Computed values

Task: estimate the SevenNet-l3i5 (machine-learned potential) result for HfTi2ZrO8 in Pmmm, #47.
Answer: formation energy from the elements -3.2 eV atom⁻¹